First-principles data

At the DFT (PBEsol) level, Sr2IrRhN2 (Pmmm) shows a lowest zone-center optical phonon frequency (negative if imaginary) of 71.51 1/cm.

At the HSE06 hybrid DFT level, WV6Ge (Pm-3, No. 200) shows a lowest zone-center optical phonon frequency (negative if imaginary) of 111.9 1/cm.

At the r2SCAN+D3(BJ) level, Ti2S3Se (C2/m, No. 12) (with the lattice vectors of Zr2S3Se) shows a lowest zone-center optical phonon frequency (negative if imaginary) of -87.66 1/cm.

At the MACE-MPA-0 (machine-learned potential) level, W3V (Cmcm) shows a volume per atom of 15.5 Å^3/atom.

At the PBEsol+DMFT level, MnGeN2 (P6_3/mmc, No. 194) shows a maximum dynamically screened moment of a d shell in the paramagnetic state of 2.690 μ_B and a largest unscreened (instantaneous) d-shell local moment of 2.998 μ_B.

At the DFT (PBEsol) level, Na2KH3F6 (C2/m, No. 12) shows an average ε_∞ of 1.742 and a direction-averaged n(0) of 1.320.

At the DFT (PBEsol) level, α-Ge3N4 (+1.2% uniaxial deformation along [11-20]) shows a volume per atom of 12.5 Å^3/atom.

According to r2SCAN+D3(BJ)-ATM, Cu3YLa2O6 (C2/m, No. 12) has a computed band gap of 2.80 eV.

At the DFT (PBEsol) level, Zn5MgS2Te4 (Cm, No. 8) (remark: doubtful) shows an ε(0) of 10.5.

According to HSE03+SOC, Ta2NbSi (Ama2) (+1% biaxial strain in the (010) plane, other dimensions held) has an average DOS within approximately ±0.2 eV of the Fermi level of 0.870 states/eV per atom, an E_strain of 4.492 meV per atom and a ⟨σ_∥⟩ (tension positive) of 4.309 GPa.

At the PET-OMAD-S (machine-learned potential) level, Mg3Ga (Pm-3m) shows a Hill-averaged shear modulus G_H of 21.19 GPa, an E_VRH of 54.12 GPa, an elastic tensor component C11 of 63.22 GPa, an elastic tensor component C12 of 29.04 GPa, an elastic tensor component C44 of 24.47 GPa and a ν_H of 0.277.

According to r2SCAN+D3(BJ), CaSn2Se3 (Immm) (+2.25% shear strain between [001] and [010]) (remark: doubtful) has a direction-averaged n(0) of 3.974.

At the DFT (PBEsol) level, Sn7S3Se4 (R3m, No. 160) shows a volumetric mass density of 5.867 g/cm³, a nearest-neighbor distance averaged over all atoms of 2.918 Å, an a of 4.145 Å, a lattice parameter c of 70.93 Å and an average of the 6 shortest interatomic distances from the Sn site of 2.930 Å.

At the DFT (PBEsol) level, tetragonal HfO2 (+3% uniaxial deformation along [001]) shows a lowest zone-center optical phonon frequency (negative if imaginary) of 63.59 1/cm.

According to PET-OMat-S (machine-learned potential), KNaGa2Si2 (P4mm) has a volume per atom of 24.1 Å^3/atom.

According to HSE06 hybrid DFT, RuTa3 (Cmcm, No. 63) has a volume per atom of 16.7 Å^3/atom.

According to PET-MAD-S 1.6 (machine-learned potential), Ge5C (P2_1, No. 4) (+4.5% uniaxial deformation along [010]) has a lowest zone-center optical phonon frequency (negative if imaginary) of 57.90 1/cm.

According to DFT (PBEsol), CoAlSi (P21/m) has a B_0 of 153 GPa.

According to PET-OMAD-S (machine-learned potential), Al3Cu2Ca (P6/mmm, No. 191) has a Hill-averaged shear modulus G_H of 54.26 GPa, an E_VRH of 132.9 GPa, an elastic tensor component C11 of 138.3 GPa, an elastic tensor component C12 of 37.79 GPa, an elastic tensor component C13 of 50.62 GPa and an elastic tensor component C33 of 176.5 GPa.

According to PET-OMAD-S (machine-learned potential), Ga3In2As2Sb3 (R3m, No. 160) has a B_0 of 48 GPa.

According to DFT (PBEsol), Cu3InO2 (R-3m, No. 166) (under an applied pressure of 15 GPa) (remark: doubtful) has a lattice parameter c of 9.585 Å, a minimum first-shell distance around O of 1.816 Å and a distance from O to its farthest first-shell neighbor of 1.816 Å.

At the DFT (PBEsol) level, InAgTe2O8 (C2/m, No. 12) ((001) biaxial strain, ε_∥ = +3%, ε_⊥ = 0) (remark: without LO-TO splitting) shows a highest-frequency Γ mode without LO–TO splitting of 778 1/cm.

According to SevenNet-0 (machine-learned potential), Ti2W (I4/mmm) (+3% biaxial strain in the (001) plane, other dimensions held) has an E_strain of 33.77 meV per atom and a ⟨σ_∥⟩ (tension positive) of 10.45 GPa.

According to MACE-MPA-0 (machine-learned potential), NiGe (P213) has a heat of formation of -0.19 eV atom⁻¹.